Computed values

Within r²SCAN+rVV10//rev-vdW-DF2, H2(ad) → 2 H(ad) on the Me-amd-precovered Ru(0001) surface, 1.9 Me-amd per nm² (1.59 nm² cell, Me-amd: N,N'-dimethylacetamidinate) (remark: the same calculation in rev-vdW-DF2 missed its lab check on clean surfaces' barriers; the clean surface's cell may differ in width) is found to have a change in transition-state energy from the clean surface, with both energies relative to the gas of 0.20 eV.
the reaction N2H4* → NH2NH* + H* on Ir(111) precovered with 1.9 acac per nm² (1.61 nm² cell, acac: acetylacetonate) was studied in optB88-vdW//rev-vdW-DF2 (remark: the same calculation in rev-vdW-DF2 missed its lab check on clean surfaces' barriers; the clean surface's cell may differ in width), where its change in transition-state energy from the clean surface, with both energies relative to the gas equals 0.08 eV.
the reaction MoCp2Cl2* → Mo(cyclo[CCHCHCHCH])CpCl2* + H* on Mo(110) precovered with 11.4 H per nm² (1.75 nm² cell) was studied in RPBE//rev-vdW-DF2 (remark: it binds differently on the clean surface), where its change in transition-state energy from the clean surface, with both energies relative to the gas equals 1.21 eV.
the elementary step RhCl3* + Zn* ⟶ RhCl2* + ZnCl* on Zn-precovered Rh(111) at 15.9 Zn per nm² (slab area 1.01 × 10⁻¹⁴ cm² per cell) was studied in r²SCAN+rVV10//rev-vdW-DF2 (remark: the same calculation in rev-vdW-DF2 missed its lab check on clean surfaces' barriers; the energy of spin polarization is rev-vdW-DF2's; only an estimate, as no saddle converged; the slab's lower magnetic state isn't used; a reactant or product has no intact minimum; it binds differently on the clean surface), where its change in transition-state energy from the clean surface, with both energies relative to the gas equals 4.76 eV.